First-principles data

Calculations on S_{Se} in Sr2Mn2OSe2F2 [I4/mmm] (1 out of 8) with r2SCAN yield a lattice constant a of 4.123 Å, a lattice constant c of 18.88 Å, a mean distance from the doped site to its 4 nearest neighbours of 2.706 Å and a change in volume per atom of -0.783 %.